First-principles data

Crystal & Method & Trap depth E$_t$ for the first electron [eV] & Relaxation energy E$_{rel}$ of the first electron [eV] & Effective U [eV] & E$_B$ [eV] \\
\hline
HfO$_2$:Ta,Mg with a 3-fold V$_O$ beside both dopants (Δμ(O) = −1 eV) & r2SCAN (Freysoldt) & 1.35 & 1.23 & 0.228 & 1.63 \\